Relaxed structures from a DFT study of a P vacancy near the interface of HfO2 on In-terminated InP(001)

They can include metastable forms and reference structures, such as a clean host or a free molecule. Learned potentials proposed many of the starting structures, and made any amorphous part.

A periodic cell (H2Hf40In48O91P39, charge -3), relaxed in r2SCAN:
220
Lattice="11.8136 0 0 0 11.8136 0 -0.8021 0.7051 27.9106" pbc="T T T"
O 1.345 1.63 0.206
In 9.152 5.539 0.18
In 11.723 8.794 0.262
In 5.277 9.344 0.361
In 8.573 0.036 0.742
In 11.517 3.084 0.785
In 2.72 0.157 1.21
P 7.126 4.529 1.446
P 10.042 7.465 1.566
P 3.948 7.574 1.589
P 1.313 4.816 1.675
P 4.332 1.907 1.9
P 1 10.399 2.007
P 6.943 10.36 2.029
P 9.949 1.647 2.124
In 5.872 6.489 3.112
In 11.499 6.08 3.201
In 8.385 3.25 3.319
In 2.701 3.402 3.286
In 2.638 8.937 3.34
In 5.576 0.163 3.426
In 8.299 8.418 3.403
In 11.424 0.143 3.551
P 4.265 4.863 4.64
P 1.215 1.761 4.716
P 9.842 4.809 4.744
P 9.849 10.363 4.689
P 7.026 1.706 4.842
P 1.086 7.548 4.791
P 4.134 10.402 4.851
In 8.275 6.73 5.932
In 11.384 3.217 6.119
In 5.778 8.621 6.128
In 2.642 0.21 6.204
In 5.561 3.31 6.199
In 2.663 6.113 6.193
In 11.431 9.103 6.22
In 8.526 11.929 6.206
P 1.101 4.647 7.622
P 7.092 4.823 7.591
P 7.006 10.459 7.647
P 9.988 1.668 7.656
P 4.095 1.761 7.653
P 9.986 7.62 7.697
P 1.111 10.594 7.697
P 4.023 7.597 7.766
In 8.482 3.218 9.025
In 5.586 12.028 9.023
In 2.568 3.199 9.105
In 11.46 6.129 9.111
In 5.532 6.101 9.16
In 2.545 9.087 9.174
In 8.534 9.087 9.162
In 11.446 12.037 9.193
P 7.051 1.668 10.547
P 4.102 10.603 10.549
P 1.124 1.751 10.644
P 9.992 4.621 10.567
P 7.056 7.576 10.644
P 3.975 4.679 10.675
P 1.068 7.603 10.678
P 10.047 10.471 10.716
In 5.492 3.102 11.948
In 5.561 9.119 12.001
In 8.497 11.962 12.035
In 2.651 12.072 12.011
In -0.301 3.292 12.109
In 8.539 6.052 12.078
In 2.483 6.16 12.214
In 11.43 8.941 12.308
P 9.977 1.711 13.43
P 6.96 4.538 13.427
P 4.082 7.74 13.542
P 1.294 10.563 13.517
P 4.132 1.664 13.607
P 7.013 10.519 13.577
P 9.951 7.344 13.745
P 0.921 4.795 13.791
In 2.801 3.452 14.749
In 11.341 11.896 14.695
In 8.281 2.92 14.831
In 5.601 6.156 14.775
In 8.384 8.909 14.991
In 2.951 9.409 15.09
In 5.747 12.126 15.08
O 10.166 10.214 15.181
O 3.982 5.079 15.599
In 11.023 6.005 15.764
O 7.222 1.496 15.938
O 9.485 4.312 15.875
O 7.076 7.181 15.885
O 4.468 10.626 16.049
H 2.131 8.931 16.528
O -0.383 7.944 16.721
O 2.518 3.084 16.813
O -0.182 11.827 16.762
Hf 10.717 9.863 17.047
O 0.98 5.655 17.139
O 8.625 9.043 17.157
Hf 3.154 5.115 17.444
O 5.073 1.158 17.607
O 7.013 3.619 17.697
Hf 8.946 4.08 17.778
O 3.021 7.12 17.849
O 6.832 11.238 17.788
O 9.122 2.038 17.916
O 10.274 5.751 17.893
Hf 7.207 7.398 17.865
O -0.038 2.82 17.958
Hf 4.85 10.864 17.978
Hf 7.117 1.516 18.153
Hf 3.405 2.019 18.247
Hf 0.998 7.556 18.214
O 4.419 3.849 18.348
O 5.845 8.804 18.279
O 0.596 9.55 18.344
O 9.764 11.125 18.325
Hf 10.941 1.074 18.39
O 5.486 6.306 18.354
O 2.941 11.786 18.428
Hf 0.093 4.556 18.798
O 7.864 5.6 18.93
Hf 8.116 10.174 19.039
O 2.068 4.833 19.214
Hf 6.006 4.561 19.449
Hf 4.27 7.661 19.428
O 8.525 7.973 19.397
O 3.995 9.77 19.538
O 9.948 4.153 19.593
O 0.471 11.898 19.618
Hf 1.883 10.431 19.685
O 6.312 2.579 19.842
O -0.193 6.835 19.851
O 2.157 8.177 19.941
O 7.735 12.262 19.899
Hf 9.538 6.32 20.009
O 3.111 2.467 20.162
O 10.411 1.479 20.511
O 4.177 5.625 20.493
O 6.811 9.803 20.63
O 9.504 10.125 20.614
O 5.016 12.094 20.655
O 0.329 4.054 20.781
Hf 2.337 4.289 21.18
O 0.559 9.884 21.331
Hf 10.973 11.459 21.265
Hf 6.775 1.396 21.416
O 4.864 7.997 21.385
Hf 10.257 3.278 21.468
O 6.513 4.979 21.471
Hf 4.989 10.212 21.454
O 2.853 11.074 21.502
O 9.322 5.214 21.72
Hf 1.022 7.779 21.721
Hf 3.402 1.247 21.778
O 8.257 2.728 22.029
Hf 8.217 9.891 22.139
O 1.989 2.658 22.31
Hf 5.032 6.115 22.336
O 1.845 5.965 22.356
O 5.035 2.079 22.53
O 8.214 7.971 22.502
O 6.715 11.392 22.601
O 0.453 12.242 22.617
O 9.692 11.191 22.846
O -0.46 7.707 22.907
O 3.944 4.503 23.037
O 2.314 8.745 22.974
O -0.581 3.34 23.212
Hf 7.886 4.595 23.176
Hf 1.649 10.669 23.284
O 4.644 10.169 23.439
O 2.742 0.731 23.756
O 6.539 6.035 23.839
Hf 0.783 2.045 23.928
O 4.047 6.777 24.116
O 9.114 5.933 24.302
O 8.031 9.839 24.279
O -0.036 10.003 24.305
Hf 4.644 2.99 24.44
O 6.601 3.245 24.355
Hf 2.246 5.649 24.429
Hf 8.055 7.73 24.494
O 9.004 3.43 24.556
Hf 6.249 10.894 24.637
O 2.242 3.558 24.679
O 10.88 0.874 24.756
O 0.197 5.878 24.777
O 6.002 8.43 24.772
Hf 3.759 8.771 24.827
Hf 9.891 10.785 24.829
O 5.215 0.886 24.926
Hf -0.104 8.015 24.898
O 2.483 10.349 25.137
Hf 10.448 4.648 25.204
O 7.989 12.066 25.18
O 1.976 7.587 25.264
O 9.805 8.567 25.348
Hf 7.894 2.14 25.66
Hf 5.517 6.514 25.725
O -0.016 3.199 25.799
Hf 3.413 12.072 25.811
O 1.458 1.195 25.921
O 4.964 4.583 25.909
O 4.862 10.423 26.145
O 3.744 2.368 26.404
O 7.384 6.829 26.358
O 4.192 7.711 26.625
Hf -0.591 1.18 26.66
Hf 1.88 3.25 26.683
O 2.223 5.219 26.652
O 10.638 11.062 26.779
O 9.491 2.089 26.933
O 0.188 8.188 27.008
O 9.847 5.019 27.113
O 6.729 2.152 27.303
In 1.968 7.149 27.536
H 8.457 11.253 27.735
In 5.177 3.452 27.848
O 3.146 11.645 27.776

A periodic cell (H2Hf40In48O91P39, charge -1), relaxed in r2SCAN:
220
Lattice="11.8136 0 0 0 11.8136 0 -0.8021 0.7051 27.9106" pbc="T T T"
In 9.134 5.489 0.121
O 1.303 1.625 0.225
In 5.224 9.276 0.242
In 0.016 8.802 0.29
In 8.766 0.495 0.7
In 11.663 3.235 0.821
In 2.75 0.177 1.173
H 9.956 10.638 1.297
P 7.145 4.539 1.417
P 10.137 7.407 1.548
P 4.067 7.527 1.608
P 6.968 10.671 1.562
P 1.4 4.937 1.763
P 4.328 1.954 1.865
P 1.114 10.383 2.043
P 10.12 1.885 2.261
In 9.01 9.486 2.505
In 6.143 6.529 3.112
In 5.661 0.214 3.311
In 2.772 3.444 3.313
In 11.541 6.115 3.305
In 2.784 8.919 3.336
In 8.396 3.388 3.36
In 11.566 0.201 3.519
P 4.363 4.89 4.64
P 9.956 10.45 4.714
P 7.065 1.736 4.788
P 1.311 1.778 4.762
P 9.827 4.918 4.831
P 1.199 7.572 4.801
P 4.348 10.369 4.796
In 11.44 3.262 6.143
In 2.767 0.157 6.182
In 8.542 0.198 6.195
In 5.554 3.273 6.191
In 2.759 6.104 6.201
In 8.151 6.551 6.21
In 6.003 8.715 6.233
In 11.5 9.043 6.222
P 10.062 1.671 7.64
P 1.171 4.673 7.628
P 4.136 1.73 7.665
P 7.058 4.691 7.701
P 4.156 7.617 7.716
P 10.01 7.609 7.695
P 7.131 10.53 7.705
P 1.175 10.573 7.651
In 2.606 3.189 9.11
In 8.561 3.162 9.085
In 11.512 6.136 9.122
In 2.625 9.076 9.142
In 5.628 12.041 9.071
In 5.553 6.098 9.216
In 8.62 9.093 9.21
In 11.521 12.02 9.178
P 4.139 10.592 10.547
P 1.161 1.745 10.635
P 7.101 1.653 10.585
P 10.041 4.626 10.569
P 7.103 7.58 10.645
P 3.998 4.668 10.686
P 1.133 7.613 10.655
P 10.121 10.485 10.729
In 5.53 3.104 11.964
In 5.592 9.106 12.012
In 2.68 12.064 12.011
In -0.263 3.283 12.114
In 8.57 6.042 12.088
In 8.55 11.944 12.067
In 2.507 6.154 12.221
In -0.324 8.937 12.314
P 10.011 1.715 13.443
P 6.987 4.541 13.437
P 4.103 7.733 13.541
P 1.321 10.566 13.519
P 4.157 1.661 13.596
P 7.04 10.509 13.577
P 9.985 7.344 13.735
P 0.943 4.796 13.783
In 2.819 3.445 14.737
In 11.365 11.889 14.707
In 8.302 2.913 14.838
In 5.605 6.142 14.788
In 8.399 8.892 14.988
In 2.96 9.395 15.091
In 5.759 12.113 15.072
O 10.178 10.207 15.172
O 3.977 5.079 15.606
In 11.004 6.004 15.774
O 7.217 1.501 15.933
O 9.486 4.323 15.889
O 7.085 7.173 15.882
O 4.463 10.633 16.032
H 2.127 8.937 16.525
O -0.409 7.939 16.727
O 2.492 3.079 16.795
O -0.193 11.827 16.774
Hf 10.699 9.864 17.048
O 0.935 5.642 17.142
O 8.608 9.047 17.151
Hf 3.109 5.105 17.434
O 5.044 1.162 17.607
O 6.979 3.626 17.69
Hf 8.911 4.093 17.785
O 2.978 7.111 17.846
O 6.804 11.243 17.774
O 9.099 2.051 17.915
O 10.241 5.764 17.927
Hf 7.179 7.4 17.864
O -0.041 2.812 17.979
Hf 4.822 10.866 17.965
Hf 7.092 1.521 18.14
Hf 3.367 2.014 18.237
Hf 0.959 7.547 18.228
O 4.374 3.848 18.35
O 5.456 6.308 18.347
O 5.813 8.807 18.263
O 0.569 9.542 18.346
O 9.733 11.134 18.312
Hf 10.914 1.075 18.392
O 2.909 11.782 18.424
Hf 0.052 4.55 18.81
O 7.827 5.602 18.941
Hf 8.089 10.179 19.017
O 2.024 4.842 19.221
Hf 5.967 4.557 19.437
Hf 4.235 7.659 19.411
O 8.492 7.98 19.392
O 3.966 9.768 19.531
O 9.908 4.14 19.6
O 0.436 11.892 19.63
Hf 1.851 10.429 19.68
O 6.287 2.578 19.838
O -0.229 6.849 19.884
O 2.127 8.177 19.946
O 7.705 12.261 19.89
Hf 9.495 6.328 20.019
O 3.061 2.467 20.156
O 10.376 1.476 20.52
O 4.141 5.619 20.486
O 6.784 9.805 20.618
O 9.485 10.129 20.599
O 4.981 12.09 20.649
O 0.284 4.053 20.802
Hf 2.294 4.28 21.179
O 0.52 9.879 21.346
Hf 10.936 11.456 21.268
Hf 6.737 1.38 21.397
O 4.845 7.99 21.371
Hf 4.958 10.206 21.428
Hf 10.22 3.274 21.468
O 6.472 4.96 21.473
O 2.808 11.073 21.498
O 9.273 5.191 21.722
Hf 0.967 7.773 21.709
Hf 3.347 1.239 21.757
O 8.222 2.705 22.057
Hf 8.2 9.868 22.112
O 1.929 2.645 22.314
Hf 4.995 6.116 22.31
O 1.801 5.965 22.359
O 4.977 2.067 22.517
O 8.223 7.938 22.462
O 6.703 11.381 22.605
O 0.409 12.237 22.643
O -0.493 7.695 22.926
O 9.661 11.176 22.856
O 3.874 4.503 23.03
O 2.278 8.741 22.971
Hf 7.835 4.57 23.16
O -0.663 3.348 23.265
Hf 1.607 10.659 23.278
O 4.591 10.174 23.408
O 2.73 0.749 23.765
O 6.515 6.05 23.819
Hf 0.724 2.028 23.938
O 4.023 6.781 24.086
O 8.028 9.79 24.24
O 6.506 3.259 24.286
O 9.079 5.888 24.288
O -0.071 9.985 24.328
Hf 4.555 2.981 24.388
Hf 2.215 5.641 24.404
Hf 8.047 7.697 24.452
O 8.907 3.382 24.644
Hf 6.236 10.821 24.612
O 2.145 3.556 24.675
O 5.983 8.456 24.746
O 10.81 0.85 24.791
O 0.168 5.851 24.785
Hf 3.708 8.776 24.768
Hf 9.856 10.739 24.837
Hf -0.125 7.99 24.905
O 5.262 0.895 24.953
O 2.44 10.347 25.125
Hf 10.418 4.609 25.161
O 1.957 7.559 25.245
O 7.925 11.934 25.305
O 9.781 8.517 25.364
Hf 7.701 2.068 25.55
Hf 5.487 6.532 25.68
Hf 3.401 12.071 25.777
O 1.401 1.17 25.925
O -0.116 3.151 25.85
O 4.879 4.617 25.86
O 4.804 10.403 26.086
O 7.353 6.831 26.336
O 3.692 2.367 26.367
O 4.162 7.731 26.6
Hf -0.665 1.15 26.683
Hf 1.824 3.231 26.671
O 2.177 5.192 26.696
O 10.542 11.029 26.828
O 9.286 1.842 26.993
O 0.237 8.189 27.021
O 9.873 5.003 27.122
O 6.7 2.347 27.242
In 2.031 7.159 27.518
O 3.127 11.631 27.741
In 5.088 3.545 27.786

A periodic cell (H2Hf40In48O91P39, net moment 1 μB), relaxed in r2SCAN:
220
Lattice="11.8136 0 0 0 11.8136 0 -0.8021 0.7051 27.9106" pbc="T T T"
In 9.148 5.535 0.12
O 1.303 1.618 0.235
In 5.26 9.27 0.219
In 0.018 8.803 0.283
In 8.758 0.515 0.691
In 11.659 3.238 0.793
In 2.756 0.165 1.151
H 9.994 10.655 1.302
P 7.17 4.524 1.456
P 10.145 7.418 1.568
P 4.054 7.564 1.623
P 6.99 10.662 1.557
P 1.405 4.936 1.74
P 4.334 1.942 1.859
P 1.122 10.379 2.04
P 10.134 1.885 2.25
In 9.062 9.531 2.501
In 5.838 6.231 3.022
In 5.678 0.213 3.296
In 2.734 3.404 3.276
In 11.563 6.11 3.296
In 8.436 3.361 3.394
In 2.772 8.948 3.37
In 11.584 0.206 3.513
P 4.307 4.813 4.677
P 9.982 10.463 4.717
P 7.083 1.717 4.789
P 1.323 1.778 4.764
P 9.868 4.904 4.826
P 1.2 7.571 4.805
P 4.352 10.393 4.787
In 2.777 0.161 6.194
In 8.559 0.185 6.208
In 5.598 3.238 6.216
In 11.457 3.253 6.158
In 2.748 6.13 6.228
In 8.198 6.506 6.177
In 5.986 8.725 6.169
In 11.505 9.046 6.23
P 10.074 1.667 7.642
P 1.182 4.67 7.633
P 1.187 10.571 7.649
P 4.146 1.726 7.671
P 7.076 4.697 7.694
P 4.186 7.621 7.702
P 10.002 7.608 7.682
P 7.133 10.496 7.679
In 2.62 3.189 9.122
In 8.574 3.16 9.091
In 11.509 6.133 9.121
In 2.641 9.075 9.141
In 5.638 12.016 9.063
In 5.568 6.099 9.219
In 8.618 9.083 9.214
In 11.532 12.014 9.185
P 4.147 10.587 10.547
P 7.109 1.641 10.569
P 1.169 1.742 10.633
P 10.048 4.625 10.57
P 1.139 7.611 10.64
P 7.11 7.575 10.649
P 4.013 4.671 10.681
P 10.125 10.478 10.72
In 5.542 3.097 11.957
In 5.598 9.103 12.018
In 2.687 12.061 12.013
In -0.253 3.281 12.117
In 8.577 6.037 12.095
In 8.559 11.942 12.066
In 2.512 6.154 12.217
In -0.316 8.935 12.312
P 10.017 1.714 13.439
P 6.992 4.535 13.434
P 4.106 7.73 13.538
P 1.325 10.565 13.515
P 4.166 1.661 13.588
P 7.047 10.509 13.573
P 9.992 7.344 13.733
P 0.951 4.797 13.777
In 2.827 3.446 14.732
In 11.367 11.886 14.706
In 8.31 2.911 14.84
In 5.609 6.138 14.786
In 8.401 8.891 14.988
In 2.963 9.393 15.089
In 5.765 12.113 15.069
O 10.181 10.205 15.17
O 3.979 5.081 15.604
In 11.002 6.007 15.777
O 7.218 1.502 15.932
O 9.487 4.326 15.892
O 7.085 7.173 15.88
O 4.466 10.636 16.025
H 2.132 8.942 16.526
O -0.412 7.94 16.73
O 2.492 3.08 16.788
O -0.196 11.829 16.773
Hf 10.698 9.865 17.049
O 0.929 5.642 17.141
O 8.606 9.05 17.15
Hf 3.102 5.107 17.428
O 5.041 1.164 17.606
O 6.974 3.629 17.691
Hf 8.906 4.096 17.786
O 2.973 7.111 17.848
O 6.801 11.245 17.775
O 9.096 2.055 17.915
O 10.239 5.768 17.934
Hf 7.175 7.403 17.863
O -0.039 2.812 17.982
Hf 4.819 10.867 17.959
Hf 7.089 1.524 18.138
Hf 3.364 2.016 18.233
Hf 0.955 7.548 18.23
O 4.368 3.853 18.349
O 5.808 8.811 18.261
O 0.567 9.544 18.347
O 9.731 11.135 18.314
Hf 10.911 1.077 18.39
O 5.453 6.312 18.353
O 2.906 11.783 18.423
Hf 0.047 4.549 18.809
O 7.823 5.605 18.941
Hf 8.086 10.181 19.015
O 2.019 4.844 19.219
Hf 5.962 4.558 19.434
Hf 4.231 7.663 19.41
O 8.487 7.983 19.393
O 3.965 9.772 19.532
O 9.903 4.139 19.603
O 0.431 11.894 19.633
Hf 1.849 10.434 19.677
O 6.283 2.582 19.839
O -0.232 6.858 19.892
O 2.124 8.182 19.949
O 7.703 12.264 19.89
Hf 9.491 6.331 20.017
O 3.056 2.47 20.155
O 10.371 1.481 20.524
O 4.132 5.618 20.493
O 6.782 9.809 20.621
O 9.483 10.132 20.601
O 4.979 12.096 20.656
O 0.28 4.057 20.805
Hf 2.29 4.281 21.172
Hf 10.931 11.461 21.266
Hf 6.737 1.383 21.394
O 4.841 7.992 21.373
O 0.517 9.882 21.354
Hf 4.955 10.209 21.424
Hf 10.216 3.279 21.468
O 6.466 4.967 21.477
O 2.803 11.078 21.499
O 9.269 5.196 21.724
Hf 0.959 7.779 21.704
Hf 3.343 1.242 21.753
O 8.216 2.712 22.061
Hf 8.199 9.872 22.112
O 1.926 2.65 22.317
Hf 4.991 6.122 22.308
O 1.795 5.969 22.358
O 4.97 2.072 22.521
O 8.22 7.942 22.469
O 6.706 11.386 22.609
O 0.406 12.242 22.645
O -0.494 7.695 22.936
O 9.659 11.18 22.859
O 3.867 4.511 23.044
O 2.278 8.744 22.973
Hf 7.827 4.576 23.154
O -0.67 3.359 23.278
Hf 1.602 10.663 23.274
O 4.589 10.183 23.407
O 2.729 0.755 23.769
O 6.509 6.057 23.828
Hf 0.719 2.03 23.935
O 4.02 6.785 24.093
O 8.032 9.794 24.247
O 6.491 3.275 24.289
O 9.071 5.89 24.293
O -0.075 9.988 24.333
Hf 4.545 2.982 24.379
Hf 2.208 5.643 24.387
Hf 8.044 7.701 24.454
O 8.894 3.381 24.648
Hf 6.242 10.828 24.606
O 2.131 3.561 24.68
O 10.807 0.855 24.794
O 0.164 5.851 24.796
O 5.979 8.464 24.751
Hf 3.706 8.785 24.754
Hf 9.855 10.744 24.837
Hf -0.128 7.993 24.905
O 5.268 0.907 24.964
O 2.437 10.35 25.124
Hf 10.409 4.609 25.15
O 1.956 7.556 25.244
O 7.919 11.945 25.31
O 9.782 8.512 25.38
Hf 7.678 2.081 25.551
Hf 5.48 6.54 25.678
Hf 3.4 12.072 25.77
O 1.396 1.172 25.931
O -0.132 3.16 25.874
O 4.883 4.628 25.89
O 4.806 10.409 26.076
O 3.683 2.368 26.369
O 7.339 6.84 26.351
O 4.153 7.748 26.618
Hf -0.673 1.154 26.684
Hf 1.814 3.232 26.67
O 2.19 5.186 26.713
O 10.54 11.032 26.834
O 9.274 1.843 26.995
O 0.264 8.196 27.036
O 9.849 5.013 27.125
O 6.7 2.4 27.261
In 2.051 7.153 27.494
O 3.136 11.607 27.74
In 5.051 3.55 27.78

A periodic cell (H2Hf40In48O91P39, charge +1), relaxed in r2SCAN:
220
Lattice="11.8136 0 0 0 11.8136 0 -0.8021 0.7051 27.9106" pbc="T T T"
In 9.182 5.591 0.092
O 1.305 1.6 0.242
In 5.293 9.246 0.175
In 0.018 8.806 0.279
In 8.754 0.508 0.684
In 11.648 3.228 0.761
In 2.76 0.144 1.128
H 10.008 10.656 1.309
P 7.206 4.488 1.463
P 6.994 10.64 1.546
P 10.156 7.421 1.586
P 4.009 7.609 1.62
P 1.402 4.911 1.738
P 4.332 1.923 1.86
P 1.127 10.372 2.042
P 10.132 1.884 2.239
In 9.077 9.542 2.507
In 5.418 5.813 2.694
In 5.68 0.192 3.284
In 2.675 3.338 3.275
In 11.569 6.084 3.296
In 8.462 3.336 3.44
In 2.745 8.972 3.426
In 11.583 0.205 3.505
P 4.268 4.756 4.705
P 9.992 10.463 4.72
P 7.09 1.683 4.787
P 1.315 1.755 4.788
P 9.88 4.898 4.841
P 1.182 7.56 4.811
P 4.362 10.393 4.797
In 8.567 0.166 6.225
In 5.64 3.2 6.235
In 11.457 3.246 6.181
In 8.219 6.489 6.192
In 5.99 8.715 6.162
In 11.498 9.043 6.245
In 2.787 11.961 6.214
In 2.729 6.156 6.252
P 10.075 1.656 7.65
P 1.192 4.66 7.637
P 4.151 1.722 7.675
P 7.084 4.691 7.699
P 4.199 7.619 7.704
P 10 7.602 7.693
P 7.134 10.474 7.679
P 1.19 10.56 7.654
In 8.577 3.148 9.105
In 2.627 3.183 9.137
In 11.51 6.124 9.13
In 5.641 12 9.068
In 5.569 6.089 9.229
In 2.643 9.065 9.151
In 8.616 9.075 9.231
In 11.535 12.005 9.196
P 4.148 10.579 10.549
P 7.109 1.629 10.568
P 1.172 1.735 10.634
P 10.05 4.616 10.572
P 1.139 7.603 10.64
P 4.016 4.665 10.686
P 7.109 7.565 10.655
P 10.127 10.471 10.723
In 5.546 3.089 11.96
In 5.598 9.095 12.024
In 2.689 12.055 12.018
In -0.249 3.274 12.121
In 8.579 6.028 12.102
In 8.562 11.936 12.071
In 2.513 6.149 12.223
In -0.313 8.928 12.318
P 10.018 1.711 13.439
P 6.994 4.528 13.435
P 4.105 7.724 13.54
P 1.325 10.558 13.514
P 4.167 1.656 13.585
P 7.049 10.504 13.57
P 9.993 7.34 13.733
P 0.952 4.793 13.775
In 2.828 3.44 14.727
In 11.368 11.882 14.704
In 8.314 2.909 14.843
In 5.609 6.132 14.786
In 8.4 8.886 14.987
In 2.961 9.388 15.089
In 5.767 12.109 15.063
O 10.18 10.202 15.166
O 3.977 5.077 15.601
In 10.997 6.005 15.777
O 7.217 1.501 15.93
O 9.487 4.329 15.895
O 7.085 7.168 15.879
O 4.464 10.635 16.016
H 2.132 8.947 16.53
O -0.417 7.939 16.729
O 2.485 3.078 16.782
O -0.201 11.83 16.771
Hf 10.693 9.865 17.046
O 0.92 5.64 17.139
O 8.601 9.05 17.149
Hf 3.092 5.104 17.419
O 5.035 1.164 17.602
O 6.968 3.631 17.687
Hf 8.899 4.099 17.787
O 2.966 7.109 17.846
O 6.796 11.246 17.772
O 9.091 2.057 17.912
O 10.233 5.771 17.943
Hf 7.168 7.403 17.861
Hf 4.814 10.866 17.949
O -0.042 2.813 17.981
Hf 7.083 1.525 18.131
Hf 3.358 2.016 18.226
Hf 0.948 7.548 18.227
O 4.359 3.854 18.346
O 5.799 8.811 18.255
O 0.56 9.544 18.346
O 9.726 11.136 18.312
Hf 10.905 1.079 18.384
O 5.447 6.313 18.355
O 2.901 11.783 18.418
Hf 0.04 4.548 18.809
O 7.817 5.605 18.942
Hf 8.082 10.182 19.007
O 2.01 4.847 19.215
Hf 5.955 4.558 19.428
Hf 4.224 7.664 19.403
O 8.481 7.985 19.392
O 3.96 9.775 19.529
O 9.896 4.137 19.606
O 0.424 11.896 19.631
Hf 1.843 10.437 19.669
O 6.276 2.583 19.835
O -0.236 6.864 19.898
O 2.119 8.185 19.947
O 7.699 12.266 19.886
Hf 9.484 6.334 20.014
O 3.047 2.47 20.151
O 10.365 1.485 20.526
O 4.122 5.612 20.496
O 6.778 9.812 20.617
O 9.48 10.133 20.598
O 4.974 12.1 20.657
O 0.275 4.056 20.806
Hf 2.286 4.28 21.162
Hf 10.924 11.464 21.259
Hf 6.736 1.385 21.384
O 4.835 7.991 21.37
O 0.511 9.883 21.357
Hf 4.949 10.21 21.412
Hf 10.212 3.282 21.467
O 6.46 4.972 21.478
O 2.794 11.081 21.495
Hf 3.338 1.242 21.746
O 9.264 5.197 21.727
Hf 0.947 7.782 21.692
O 8.209 2.717 22.061
Hf 8.196 9.873 22.104
O 1.924 2.653 22.32
Hf 4.985 6.125 22.302
O 1.789 5.973 22.352
O 4.963 2.077 22.521
O 8.214 7.942 22.466
O 6.708 11.392 22.605
O 0.401 12.246 22.642
O -0.5 7.694 22.936
O 9.656 11.181 22.857
O 2.276 8.743 22.97
O 3.858 4.517 23.052
Hf 7.818 4.578 23.145
O 11.14 3.369 23.291
Hf 1.594 10.662 23.265
O 4.584 10.193 23.396
O 2.726 0.758 23.769
O 6.502 6.06 23.833
Hf 0.717 2.028 23.929
O 4.013 6.784 24.098
O 8.03 9.795 24.244
O 6.477 3.285 24.294
O 9.061 5.892 24.296
O -0.081 9.989 24.334
Hf 4.537 2.979 24.365
Hf 2.199 5.642 24.363
Hf 8.036 7.702 24.444
O 8.881 3.377 24.645
Hf 6.244 10.836 24.59
O 2.116 3.568 24.684
O 5.968 8.467 24.742
Hf 3.704 8.793 24.728
O 10.801 0.86 24.792
O 0.161 5.851 24.798
Hf 9.85 10.747 24.831
Hf -0.138 7.993 24.896
O 5.266 0.915 24.966
Hf 10.405 4.604 25.126
O 2.432 10.349 25.116
O 1.952 7.554 25.239
O 7.914 11.953 25.307
O 9.776 8.508 25.386
Hf 7.664 2.087 25.55
Hf 5.471 6.544 25.672
Hf 3.395 12.071 25.759
O 1.389 1.174 25.929
O -0.148 3.17 25.902
O 4.884 4.635 25.918
O 4.806 10.414 26.054
O 3.672 2.364 26.371
O 7.322 6.858 26.358
O 4.149 7.771 26.632
Hf -0.681 1.154 26.681
Hf 1.801 3.235 26.669
O 2.195 5.181 26.74
O 10.535 11.033 26.836
O 9.264 1.843 26.998
O 0.265 8.194 27.043
O 9.831 5.019 27.119
O 6.697 2.414 27.276
In 2.051 7.159 27.453
O 3.141 11.573 27.732
In 5.022 3.523 27.767
